[rev-vdW-DF2] SiH₂OH on CsCl-type RuSi(110) terminated by both Ru and Si: closest Si(ads)–Ru(surf) contact = 2.40 Å, closest H(ads)–Ru(surf) contact = 1.71 Å, O–H bond length in the adsorbate = 0.97 Å, O–Si bond length in the adsorbate = 1.66 Å, maximum Si-H bond length within the adsorbate = 1.78 Å
[vdW-DF2] SiF₂/Ru(0001), clean surface, coverage 0.99 per nm², intact: shortest bond length between an Si atom of the adsorbate and an Ru atom of the surface = 2.43 Å